HSE run on Cs2PtH4 [P42/mnm], neutral Pt interstitial, 28-atom cell, from the pure elements (remark: doubtful: it includes the strain energy of another functional's geometry) finished: formation energy E_f = 1.08 eV
r2SCAN+SOC run on CoAuIn3 [P3m1], point defect Pb_In (9-fold site), 1/18 substitution finished: density of states N(E) averaged over approximately EF ± 0.4 eV = 0.372 states/eV per atom
r²SCAN run on CrAsTe [P213] finished: unit cell dimension a = 6.390 Å
optPBE-vdW run on HgGa4Sb4Te [R3m], (11-20) facet, 6.5 Å slab (remark: doubtful: it includes the strain energy of another functional's geometry) finished: E_surf = 0.46 J m⁻²
r²SCAN run on YbMgSn [P-62m], (10-10) surface, 19.5 Å film finished: nearest-neighbor distance averaged over all atoms = 3.010 Å, slab thickness between the outermost nuclei = 18.56 Å, minimum nearest-neighbour distance = 2.865 Å
GGA-PBEsol run on cubic NpPd3, neutral point defect V_Np, 32-atom supercell, Pd-rich conditions finished: formation energy E_f = 0.54 eV
GGA-PBEsol run on WMo2CrN4 [P3m1] finished: unit cell dimension a = 2.800 Å, cell length c = 22.15 Å
PET-OMat-S (machine-learned potential) run on FeNiZn2 [P4/mmm], (1 1 0) facet, 7.4 Å slab finished: E_surf = 1.57 J m⁻²
r²SCAN run on TaNi2Al, slab model of the (110) surface, approx. thickness 13 Å, Fe instead of the outermost Ni finished: density of states N(E) averaged over approximately EF ± 0.2 eV = 0.649 states/eV per atom, degree of spin polarisation around EF = -27.31 %, maximum site-projected spin moment = 2.190 μ_B
HSE run on SnGe2Si4 [R3m] finished: calculated largest energy gap near the Fermi level = 0.657 eV, calculated E_gap (HOMO-LUMO) = 0.657 eV
PET-MAD-S 1.6 (machine-learned potential) run on RaCa2As2 [P-3m1] (remark: without LO-TO splitting) finished: highest optical phonon frequency at Γ = 205 cm⁻¹
r²SCAN run on MgZn4CdHg4Se4Te6 [P1] finished: volume per atom = 29.9 Å^3/atom